melt-quenched amorphous Ge-Se-S-P (27 at.% Se, 22 at.% S and 12 at.% P, balance Ge) was studied in r2SCAN+rVV10 (remark: a learned potential made the glass), where its electronic dielectric constant equals 9.50 and its static dielectric constant equals 16.9. Within r2SCAN+rVV10, melt-quenched amorphous gallium zirconium indium zinc oxide (Ga0.35Zr0.25In0.23Zn0.17O1.54) (remark: a learned potential made the glass) is found to have a density of 5.659 g/cm³, a Young's modulus of 110.963 GPa, a mean coordination of the cations of 5.238, a mean bond length of 2.044 Å and a formation energy of -2.348 eV/atom.